Simulation summary

compound  symmetry  theory  result
Rb2Be2Si2O7  Pnn2  HSE06 hybrid DFT  calculated minimum direct band gap 6.23 eV
V2IrB2  P4/mbm  r2SCAN meta-GGA  crystallographic density Dx 10.22 g/cm³; formation energy with respect to competing phases 96 meV atom⁻¹; cohesive energy 6.47 eV per atom; total DOS at the Fermi energy 0.74 per eV per atom
KNa2Bi3  Pmmm  r2SCAN+rVV10  volume per atom 30.2 Å³/atom
double perovskite Sr2MgWO6  I4/m  r2SCAN, of the electrons alone, at long wavelengths  optical index n 2.013; birefringence 0.011
defect chalcopyrite HgGa2S4  I-4  r2SCAN meta-GGA  static relative permittivity 11.2
Rb2Pb2Si4O11  P-1  r2SCAN meta-GGA  ion-clamped dielectric constant 2.89; lowest optical phonon frequency ω_opt(Γ) -61 cm^-1; highest phonon frequency at Γ with the non-analytical term correction 1173 cm^-1
RuOsAl2  Fm-3m  r2SCAN, from the optical spectrum  free-carrier plasma energy 8.28 eV
Pr4Sc3Rh5O18  P2_1/c  r2SCAN meta-GGA  crystallographic density Dx 7.03 g/cm³; formation energy with respect to competing phases 43 meV atom⁻¹